compound; space group; system; theory; remark; result
rhombohedral Au2Pd3Ca; R-3m; (0001) surface plane, t_film = 14.0 Å; r2SCAN meta-GGA; -; DOS within ~0.2 eV of E_F 0.458 states/eV per atom
triclinic Pt3La3Ge; P-1; (010) surface plane, t_film = 10.9 Å; HISS; doubtful: it includes the strain energy of another functional's geometry; γ_surf 0.77 J/m^2
monoclinic AlCsTe2; C2/c; -; MS0; doubtful: it includes the strain energy of another functional's geometry; ΔE_f -0.95 eV atom⁻¹
tetragonal In3NSb2; I-4m2; Sn on the In site (next to 4 Sb), site fraction 1/15; DFT (PBEsol); -; DOS within ~0.4 eV of E_F 0.270 states/eV per atom
monoclinic ordered CdS0.6Te0.4; Cm; As on the S site (site 2 of 3), site fraction 1/9; HISS; doubtful: the k-mesh, or the interpolation on it, may be too coarse; net magnetic moment of the simulation cell (spin only) 0.000 μB
Ta5W; Cmmm; (100) surface, 13.8 Å film; DFT (PBEsol); -; electron work function 4.84 eV
tetragonal HfZnN2; I-42d; (110) surface plane, t_film = 5.0 Å; HSE06 hybrid DFT; -; E_vac − E_CBM 2.31 eV
monoclinic Pt2SnO6; C2/m; -; rVV10; -; average volume per atom 12.6 A^3/atom
monoclinic Mo8WNb2; C2/m; (001) surface plane, t_film = 20.4 Å; r2SCAN+rVV10; -; γ_surf 3.67 J/m^2
orthorhombic ZnLiCl3; Cmc21; Cu on the Zn site, site fraction 1/6; PBEsol+D3(BJ); doubtful: it includes the strain energy of another functional's geometry; ΔE_sub 2.52 eV
orthorhombic SnCoCuS4; Imma; Al on the Co site, site fraction 1/4; DD-r2SCANH; -; "calculated max. energy gap near E_F 1.120 eV; calculated energy separation between the highest filled and lowest empty states 1.120 eV"
purple plague (AuAl2); Fm-3m; Hf substituting for Au, 1 in 16; DFT (PBEsol); doubtful; DOS within ~0.4 eV of E_F 0.312 states/eV per atom
tetragonal MgC2; P42/mnm; Co on the Mg site, site fraction 1/16; mBEEF; doubtful: it includes the strain energy of another functional's geometry; ΔE_sub 2.12 eV
tetragonal SnSr4P; P4/mmm; neutral Sn-on-P antisite, 24-atom supercell; HSE06 hybrid DFT; -; DOS within ~0.4 eV of E_F 0.335 states/eV per atom
rhombohedral Zr2S3; R-3; neutral H interstitial defect, 40-atom supercell; r2SCAN meta-GGA; -; max. displacement of host atoms 0.240 angstrom
rhombohedral FeInB2O6; R-3; Mg on the In site, site fraction 1/7; r2SCAN meta-GGA; not the ground state; "net magnetic moment of the simulation cell (spin only) 34 μB; maximum spin magnetic moment on a single atom 4.106 μB"
hexagonal Ni2CoRu; P-6m2; (11-20) surface plane, t_film = 5.1 Å; BEEF-vdW; doubtful: it includes the strain energy of another functional's geometry; γ_surf 2.45 J/m^2
rhombohedral In2Sc2Y3N7; R3m; -; HSE06 hybrid DFT; -; "calculated max. energy gap near E_F 1.890 eV; calculated energy separation between the highest filled and lowest empty states 1.890 eV"
tetragonal Zn2IrTa; I-4m2; -; DFT-LDA; -; calculated energy separation between the highest filled and lowest empty states 0.106 eV
orthorhombic GaMg2PN4; Pmn21; Cu on the Mg site, with 12.5% copper; PBEsol+DMFT; -; "largest long-lived d-shell local moment in the paramagnetic state 0.930 μB; largest unscreened (instantaneous) d-shell local moment 0.980 μB"
orthorhombic NiMg2S2O2; Cmmm; -; TPSS; -; net magnetization 0.10 Bohr magnetons per atom
tetragonal ZnRhSc2; P4/mmm; (110) surface plane, t_film = 6.8 Å; DFT (PBEsol); -; γ_surf 1.50 J/m^2
tetragonal PdCo2Ti2; P4/mbm; (101) surface plane, t_film = 7.9 Å; r2SCAN meta-GGA; -; DOS within ~0.2 eV of E_F 0.748 states/eV per atom
monoclinic Au2Pd3Cr; P2/m; Co on the Pd site (next to 6 Au, 2 Cr and 4 Pd), site fraction 1/12; DFT (PBEsol); -; ΔE_sub 0.92 eV